[r²SCAN+rVV10] V_Se in the near-interface region of amorphous Al2O3 on a WSe2 monolayer, depth 1.5 Å in the WSe2 monolayer from interface 2, 3 W neighbours (remark: one site in one model; the same calculation in HSE06 missed its lab check): thermodynamic charge transition level ε(0/-1) relative to the valence band maximum of monolayer WSe2 = 1.04 eV
[TASK] O vacancy near the interface of a-HfO2 on ML WSe2, distance to interface 1 = 5.2 Å, in a-HfO2, Hf coordination number 4 (remark: one site in one model; a metastable level in HSE06; the same calculation in HSE06 missed its lab check): thermodynamic charge transition level ε(+1/0) relative to the valence band maximum of monolayer WSe2 = 1.40 eV